Computed values

GGA-PBE predicts that the (010) surface of InGa3As4 [#8] (film 6.2 angstroms in thickness) has an ionisation energy of 5.3 eV.